DFT results

formula	space group	case	method	ionization energy [eV]
ordered Cd0.5Zn0.5S0.5Se0.5	Pm	(010) facet, 6.0 Å film	HSE06 hybrid DFT	6.56
ordered Hf0.75Zr0.25S2	-	Te substituting for S (next to 2 Hf and 1 Zr) in a sheet, 1 in 24	DFT (PBEsol)	6.11
Al6AsSb5	C2	(100) surface, 19.3 Å film	HSE06 hybrid DFT	5.31
LaZnPO	P4/nmm	(100) surface, 8.0 Å film	HSE06 hybrid DFT	4.18